{"compound": "LaYO2Te", "space_group": "I4mm", "system": "temperature: 300", "method": "r2SCAN", "lattice thermal conductivity in its best direction at 300 K by the Boltzmann equation in r2SCAN [W/(m K)]": 6.70, "mean lattice thermal conductivity with one isotope of each element at 300 K by the Boltzmann equation in r2SCAN [W/(m K)]": 5.28, "share of the heat-carrying phonons' scattering that is by four-phonon collisions at 300 K by the Boltzmann equation in r2SCAN [%]": 10.6, "free path beyond which half of the heat is carried at 300 K by the Boltzmann equation in r2SCAN [nm]": 9.9, "lattice thermal conductivity along a at 300 K by the Boltzmann equation in r2SCAN [W/(m K)]": 6.70, "lattice thermal conductivity along b at 300 K by the Boltzmann equation in r2SCAN [W/(m K)]": 6.70}
{"compound": "tetragonal Be1 S3 Si1", "space_group": "I4̄2d", "system": "temperature: 300", "method": "r2SCAN+rVV10", "lattice thermal conductivity in its best direction at 300 K by the Boltzmann equation in r2SCAN [W/(m K)]": 19.25, "mean lattice thermal conductivity with one isotope of each element at 300 K by the Boltzmann equation in r2SCAN [W/(m K)]": 19.66, "share of the heat-carrying phonons' scattering that is by four-phonon collisions at 300 K by the Boltzmann equation in r2SCAN [%]": 5.1, "free path beyond which half of the heat is carried at 300 K by the Boltzmann equation in r2SCAN [nm]": 101.9, "lattice thermal conductivity along a at 300 K by the Boltzmann equation in r2SCAN [W/(m K)]": 19.25, "lattice thermal conductivity along b at 300 K by the Boltzmann equation in r2SCAN [W/(m K)]": 19.25}
{"compound": "triclinic As1 Sb9 Si1 Zn11", "space_group": "P1", "system": "temperature: 300", "method": "r2SCAN", "lattice thermal conductivity in its best direction at 300 K by the Boltzmann equation in r2SCAN [W/(m K)]": 1.84, "mean lattice thermal conductivity with one isotope of each element at 300 K by the Boltzmann equation in r2SCAN [W/(m K)]": 1.65, "share of the heat-carrying phonons' scattering that is by four-phonon collisions at 300 K by the Boltzmann equation in r2SCAN [%]": 8.9, "free path beyond which half of the heat is carried at 300 K by the Boltzmann equation in r2SCAN [nm]": 99.5, "lattice thermal conductivity along a at 300 K by the Boltzmann equation in r2SCAN [W/(m K)]": 1.76, "lattice thermal conductivity along b at 300 K by the Boltzmann equation in r2SCAN [W/(m K)]": 1.66}
{"compound": "rhombohedral Ge1 Te3 Tl3", "space_group": "R3̄", "system": "temperature: 300", "method": "r2SCAN+rVV10", "lattice thermal conductivity in its best direction at 300 K by the Boltzmann equation in r2SCAN [W/(m K)]": 0.27, "mean lattice thermal conductivity with one isotope of each element at 300 K by the Boltzmann equation in r2SCAN [W/(m K)]": 0.25, "share of the heat-carrying phonons' scattering that is by four-phonon collisions at 300 K by the Boltzmann equation in r2SCAN [%]": 15.9, "free path beyond which half of the heat is carried at 300 K by the Boltzmann equation in r2SCAN [nm]": 8.7, "lattice thermal conductivity along a at 300 K by the Boltzmann equation in r2SCAN [W/(m K)]": 0.24, "lattice thermal conductivity along b at 300 K by the Boltzmann equation in r2SCAN [W/(m K)]": 0.24}